Calculated properties

Q: What does r2SCAN ΔSCF on r2SCAN+rVV10 geometries give for a C atom (in C6H7N; bonded to 2 C and N) of reacted aniline (bonded to the surface, from which H2S came loose) on zinc-blende ZnS(110) with as many H$_2$S as top-layer Zn, one in three dissociated to SH and H (adsorption density 0.82 nm⁻²) (remark: not checked against measurements; the surface is metastable, as it has a lower form; other products may be lower)?
A: The C 1s core-electron binding energy shift (ΔCEBE) relative to C bonded to N and 2 C in an isolated aniline molecule is -0.73 eV, the initial-state part of the C 1s shift (relative to C bonded to N and 2 C in gaseous aniline) is 0.65 eV and the final-state (screening) part of the C 1s shift (relative to C bonded to N and 2 C in gaseous aniline) is -1.38 eV.

Q: What does r2SCAN ΔSCF on r2SCAN+rVV10 geometries give for a C atom (bonded to O and Co) of intact adsorbed CoCp(CO)2 on bare Pnma-NiSi(010) (shortest cell edge along b) (adsorption density 0.89 nm⁻²) (remark: not checked against measurements; the thin slab distorts; the surface is metastable, as it has a lower form; partly dissociated, with a bond stretched by over 18%)?
A: The C 1s binding energy shift vs. C bound to O and Co in gaseous CpCo(CO)2 (adsorbate-free surface's work function added) is -2.23 eV, the initial-state part of the C 1s shift (relative to C bonded to O and Co in gaseous CoCp(CO)2, after adding the adsorbate-free surface's work function) is 0.32 eV and the final-state (screening) part of the C 1s shift (relative to C bonded to O and Co in gaseous CoCp(CO)2, after adding the adsorbate-free surface's work function) is -2.55 eV.